Simulation summary

We ran r²SCAN on Hf3TiNb2N6 (100) (C2/m, No. 12) (20.0 Å film) (remark: doubtful: it includes the strain energy of another functional's geometry) and found that its surface energy σ is 1.50 J/m².
We ran revPBE+D3 on MgZnSe2 (11-20) (P3m1, No. 156) (10.4 Å film) (remark: doubtful: it includes the strain energy of another functional's geometry) and found that its surface energy σ is 0.60 J/m².
We ran PBEsol on PdZn (11-20) (R-3m, No. 166) (8.5 Å film) (remark: doubtful: it includes the strain energy of another functional's geometry) and found that its surface energy σ is 1.52 J/m².
When IrTe2 (100) (C2/m, No. 12) (10.1 Å film) is calculated with r²SCAN (remark: doubtful: it includes the strain energy of another functional's geometry), the surface energy σ is 0.63 J/m².
We ran PBE on half-Heusler NiZnSb (110) (10.3 Å film) (remark: doubtful: it includes the strain energy of another functional's geometry) and found that its surface energy σ is 1.02 J/m².
When the (100) surface of RbCuTe (P4/nmm) (7.1 Å film) is calculated with PBEsol (remark: doubtful: it includes the strain energy of another functional's geometry), the surface energy σ is 0.16 J/m².
We ran PBEsol on CrB4 (110) (Immm, No. 71) (7.3 Å film) and found that its surface energy σ is 2.69 J/m².
When tetragonal double perovskite Sr2GaSbO6 (100) (11.0 Å film) is calculated with PBEsol, the surface energy σ is 1.24 J/m².
We ran revPBE+D3 on InAlAsSb (11-20) (R3m, No. 160) (8.6 Å film) (remark: doubtful: it includes the strain energy of another functional's geometry) and found that its surface energy σ is 0.55 J/m².
When RhWO2S2 (010) (Cmmm, No. 65) (4.0 Å film) is calculated with PBEsol, the surface energy σ is 1.45 J/m².
We ran PBEsol on PtNi2 (10-11) (P-3m1, No. 164) (10.7 Å film) and found that its surface energy σ is 2.37 J/m².
When W2Ni3Si (10-10) (P63/mmc, No. 194) (8.2 Å film) is calculated with PBE, the surface energy σ is 2.84 J/m².
When bcc Ra (110) (17.9 Å film) is calculated with r²SCAN, the surface energy σ is 0.27 J/m².
We ran PBE on HfZr2N3 (110) (I4/mmm, No. 139) (9.1 Å film) (remark: doubtful: it includes the strain energy of another functional's geometry) and found that its surface energy σ is 1.50 J/m².
We ran PBE on RuPdNiSi6 (100) (I4mm, No. 107) (3.9 Å film) and found that its surface energy σ is 1.12 J/m².
When a (001)-oriented surface of periclase (MgO) (6.2 Å film) is calculated with rigid-ion Morse (force field), the surface energy σ is 1.11 J/m². As measured, it has a surface energy of 1.15 J/m² ((001) face, extrapolated to 0 K).
We ran WC on rock-salt LuS (110) (Fm-3m, No. 225) (5.6 Å film) and found that its surface energy σ is 1.31 J/m².
When Ga2AlP3 (100) (Imm2, No. 44) (11.7 Å film) is calculated with LDA (remark: doubtful: it includes the strain energy of another functional's geometry), the surface energy σ is 1.03 J/m².
We ran PBEsol on Cd5S3Se2 (100) (I-4m2, No. 119) (8.4 Å film) and found that its surface energy σ is 0.38 J/m².
We ran PBE+U on rutile TiO2 (001) (P42/mnm, No. 136) (4.4 Å film) (remark: doubtful: it includes the strain energy of another functional's geometry) and found that its surface energy σ is 2.00 J/m². Measurements on TiO2 (rutile, P42/mnm) find a mean surface energy of 2.2 J/m² (surface enthalpy).
We ran PBE on Al2CTe (11-20) (R3m, No. 160) (9.2 Å film) and found that its surface energy σ is 0.40 J/m².
We ran r2SCAN+rVV10 on the (001) surface of CoWP (Pnma) (13.5 Å film) (remark: doubtful: it includes the strain energy of another functional's geometry) and found that its surface energy σ is 2.95 J/m².
When the (010) surface of CoAl6 (Immm) (9.4 Å film) is calculated with LDA (remark: doubtful: it includes the strain energy of another functional's geometry), the surface energy σ is 1.47 J/m².
We ran PET-OMat-S (machine-learned potential) on MgZrN2 (11-20) (R-3m, No. 166) (6.4 Å film) and found that its surface energy σ is 2.17 J/m².